Simulation summary

Formula; Case; Method; Fe 3d share of the extra electron's orbital in the relaxed anion [%]; Root-mean-square radius of the extra electron's orbital in the relaxed anion [Å]
gaseous Fe(acac)3; name: tris(acetylacetonato)iron; ωB97M-V//ωB97X-D3(BJ); 93; 1.1